First-principles data

## Ru2Si (Pnma), freestanding nanowire (growth direction [001], diameter 0.45 nm), 9 atoms/cell, cell formula Ru6Si3, 300 K, I ∥ wire axis
PBEsol on rescaled r²SCAN geometries results
remark: not checked against measurements; partly reconstructed from the ideal cut
ballistic conductance G_b with E_F shifted by -0.2 eV: 1.33 G₀
ballistic conductance G_b with E_F shifted by -0.1 eV: 1.05 G₀
ballistic conductance G_b with E_F shifted by +0.1 eV: 0.987 G₀
ballistic conductance G_b with E_F shifted by +0.2 eV: 0.959 G₀

## gaseous Ni(OMe)2⁺, quartet, cation of: dimethoxonickel
B2GP-PLYP-D3(BJ)//ωB97X-D3(BJ) results
remark: the doublet is spin-contaminated, so the true gap may differ much; a ground state's spin is unsure
electronic energy of the doublet relative to the quartet: -0.07 eV

## Al(CH3)2F* → Al(CH3)2* + F* on Mo(110)
harmonic transition-state theory on RPBE//rev-vdW-DF2 results
log10 k_b (s⁻¹ per site, unit coverages) at 300 °C: 11.2
log₁₀ of the surface reaction probability per collision from the gas phase at 300 °C: -2.8

## MeCp–SiCl3 bond cleavage in adsorbed cyclo[C(CH3)(SiCl3)CHCHCHCH] on Si-terminated PtSi(011) (both fragments adsorbed, axes b < a < c)
r²SCAN+rVV10//rev-vdW-DF2 results
remark: not checked against measurements
ΔE_rxn (species adsorbed separately): -0.66 eV

## dried non-crystalline SiO2 with strained, surface-exposed Si and free OH at an areal density of 1.4 nm⁻², C atom (bonded to 2 H, C and Ru) of intact adsorbed (2,4-dimethylpentadienyl)(ethylcyclopentadienyl)ruthenium, θ = 0.69 nm⁻²
PBEsol ΔSCF on r²SCAN+rVV10 geometries results
remark: not checked against measurements; one small patch, and a learned potential made the glass; the surface is metastable, as it has a lower form
core-level C 1s binding-energy shift (relative to C bonded to 2 H, C and Ru in gaseous Ru(EtCp)(dmpd)): 1.28 eV

## bilayer 1T-HfS2 with antiparallel AbC–CbA stacking order, biaxially strained by +4%, stacking written from the bottom layer up, anion sites capitalized
optB86b-vdW results
remark: not checked against measurements; sensitive to the choice of valence shells
relative stacking energy (AbC AcB set to zero): 63.93 meV per unit cell
d_int (distance between the layers' facing atomic planes): 3.536 Å

## C dangling bond (backed by three Si) near the interface of nitrided SiO2 on 4H-SiC(11-20), 0.8 Å on the 4H-SiC side of interface 2
HISS results
remark: one site in one model; the same calculation in HSE06 failed its lab check
effective Hubbard correlation energy U of the defect at charge 0: 2.49 eV

## *CH2CH decomposition to *CH2 + *CH over the Si-terminated (021) facet of ZrSi2 (lattice constants c < a < b)
r²SCAN+rVV10//rev-vdW-DF2 results
remark: not checked against measurements
ΔE_rxn (species adsorbed separately): -0.27 eV

## amorphous Ga2O3, O atom (neighbours Ga at 1.86 Å (which has 3 O), Ga at 1.89 Å (4 O), Ga at 2.05 Å (5 O); 1.7 Å from the defect) at an O vacancy (charge +1; the missing O was bonded to 3 Ga; nearest metals Ga at 1.7 Å, Ga at 1.7 Å, Ga at 1.8 Å, Ga at 3.7 Å and Ga at 3.7 Å)
LAK on r²SCAN geometries results
remark: not checked against measurements; a learned potential made the glass; this form is never the stable one in HSE06
isotropic ¹⁷O hyperfine constant a_iso: -76.0 MHz
oxygen-17 principal hyperfine parameter A of smallest magnitude: -61.0 MHz
principal value of A(¹⁷O) with the second-largest magnitude: -61.0 MHz
largest-magnitude ¹⁷O A-tensor principal component: -105 MHz

## S substituting for Al at the coincidence interface of Al-terminated θ-CuAl2(001) with Ti(0001), interface of 3:15 surface cells, lattices rotated 15° relative to each other, Ti strain components 0.1% and -3.6%, one Al atom per 1.08 nm² replaced by the solute at 0.2 Å from the interface
DFT-r2SCAN results
remark: not checked against measurements; an idealized interface, with no sites tried inside the Ti; the partner has distorted; a lower, rearranged form isn't counted; the host has moments that may be an artifact; the interface was relaxed in a higher electronic state
bulk-to-segregation-site energy difference for the solute, substitutional in bulk CuAl2 as reference (negative = exothermic segregation): -1.34 eV

## Ga on Mo's site in free-standing monolayer 2H-MoS2
rev-vdW-DF2 results
remark: a lower bound, as the guest's own compounds aren't counted; not checked against measurements
E_form (neutral, Mo-rich, solid Ga reservoir): 4.91 eV
E_form (neutral, S-rich, solid Ga reservoir): 2.24 eV

## Co at the [1-10]-tilt Σ11 (113) symmetric grain boundary in fcc Cu, substituted for Cu, areal solute concentration 3.14 atoms/nm²
DFT-r2SCAN results
remark: the solute's site lies off the boundary plane
shortest Co–Cu interatomic distance: 2.49 Å
Co solute Bader net charge: 0.18 e
extra boundary-normal displacement of the grains compared with the clean boundary (positive = expansion): 0.01 Å
Co solute magnetic moment: 1.84 μB

## amorphous In-Ga-Zn-O (In:Ga:Zn = 3:1:2), Ga atom (bonded to 4 O; 2.89 Å from the defect) at interstitial H (charge -1; as H on metal; nearest metals Zn at 1.7 Å, In at 2.0 Å, Ga at 2.9 Å, Zn at 2.9 Å and Zn at 3.2 Å)
DFT-r2SCAN results
remark: such values missed their lab check; a learned potential made the glass; usually not the lowest form at this charge; the sign means little, as η is near 1
⁷¹Ga QCC (C_Q): -9.1 MHz
quadrupolar asymmetry parameter η_Q: 0.96

## isolated system of one neutral sodium atom and one neutral niobium atom, lowest state found, E_int/V_nn, with V_nn the nuclear repulsion energy
scalar-relativistic r²SCAN results
remark: not checked against measurements
screening function at r = 1.1 Å: 0.00975
screening function at r = 1.2 Å: 0.00711
screening function at r = 1.3 Å: 0.00513
screening function at r = 1.4 Å: 0.00369
screening function at r = 1.5 Å: 0.00266
screening function at r = 1.6 Å: 0.00194

## 3C-SiC (F-43m), Mg on Si's site, in its lowest form at each charge
DFT-r2SCAN results
remark: not checked against measurements
defect relaxation volume in charge state -1 at E_F = E_VBM: 7.6 Å^3
relaxation volume for q = -1, E_F at the CBM: 8.1 Å^3
biaxial strain coefficient of the formation energy ((001) plane, tensile strain positive) in charge state -1, Fermi energy at the valence-band maximum: -146 meV/%
strain sensitivity of the defect formation energy under [110] uniaxial tensile stress, signed minimum over orientations (q = -1, Fermi level at VBM): -98 meV/%
max. dE_f/dε over orientations (uniaxial stress ∥ [110], tensile ε > 0, q = -1, E_F = E_VBM): -57 meV/%

## bilayer of H-WSTe (Te-W-S from the bottom) on MoSe2 in AbA BcB stacking, stacking notation starts at the bottom, capitals mark anions, common in-plane lattice imposed on the layers
optB86b-vdW results
remark: not checked against measurements
electrostatic potential difference (vacuum above minus vacuum below): -1279.2 mV
interlayer shear mode (SM) frequency for rigid layers: 14.3 cm^-1
LB mode frequency (rigid-layer approximation): 26.6 cm^-1

## gas-phase dissociative ionization e⁻ + IrCp(CO)(PMe3) → Ir(CO)(PMe3)⁺ + Cp + 2 e⁻
B2GP-PLYP-D3(BJ)//ωB97X-D3(BJ) results
remark: not checked against measurements
thermodynamic threshold (T = 0 K): 10.94 eV

## (Be, O)-codoped GaN in the layered hexagonal structure (buckling fixed at zero, 8.33% cation and 8.33% anion substitution, respectively), zero external stress, random alloy modelled by one Ga44Be4N44O4 SQS
r²SCAN+rVV10 results
volume per cation site: 21.79 Å^3
c/a ratio: 1.459

## Si-terminated TaSi2(10-12) slab with O substituted at one Si site 4.2 Å below the surface, O displaced from the lattice site after relaxation
r²SCAN+rVV10 on rescaled rev-vdW-DF2 geometries results
remark: the same calculation in rev-vdW-DF2 missed its lab check on pure metals
formation energy of substitutional O on the Si site relative to H2O(g) − H2(g) and Si(s): 2.70 eV

## θ-TaN(0001), with a full layer of NH in the places of the next N, surface Ta atom (bonded to 6 N; 1.2 Å below the surface's top heavy atom; one of 12 alike)
r²SCAN on r²SCAN+rVV10 geometries results
remark: an idealized termination
ground-state q_Bader(Ta): 1.82 e
net Bader charge of the core-ionized tantalum atom, core-hole charge included: 1.29 e

## surface reaction CH3C(CH2)NH2* → CH2C(CH2)NH2* + H* on the Ni-terminated δ-Ni2Si(100) surface (axes b < a < c)
RPBE//rev-vdW-DF2 results
barrier height from the adsorbed reactant to the transition state: 0.92 eV
transition-state level on the energy profile, with the gas-phase reactant as zero: 0.10 eV

## IrAl (Pm-3m), Ni_{Ir} defect
DFT-PBEsol results
remark: not checked against measurements; it's magnetic in only some functionals
E_f − E_f,min for Ni sites, Ir-rich limit bounded by zero native defect formation energy: 0.11 eV
E_f − E_f,min for Ni sites, Al-rich limit bounded by zero native defect formation energy: 0.00 eV
formation energy above that of the most favorable Ni site, for chemical potentials at the middle of their allowed range: 0.00 eV

## bare (110) face of tungsten, reaction MoOF4 → MoOF3* + F* at a full inhibitor layer of acetic acid (bound by AcOH → C2H3O2* + ½ H2; 7.4 per nm²), lateral cell area: 1.48 nm²
r²SCAN+rVV10 results
remark: an unconfirmed saddle; its electronic state is in doubt; the inhibitors move aside, over an unknown barrier
transition-state Bader charge of the reacting W atom: 0.39 e
transition-state Bader charge of the reacting Mo atom: 2.71 e
transition-state Bader charge of the reacting F atom: -0.73 e

## a free-standing (101) film of 7 cation layers cut from non-polar orthorhombic (Pbcn) Hf0.5Zr0.5O2, indexed on a 4.9 × 5.7 × 5.2 Å cell, Hf and Zr in alternate planes, bare
r²SCAN+rVV10 results
remark: not checked against measurements
average surface M–O_2c bond length: 2.01 Å
average Bader charge on surface O atoms bonded to 2 cations: -1.26 e
average surface M–O_3c bond length: 2.14 Å
average Bader charge on surface O atoms bonded to 3 cations: -1.32 e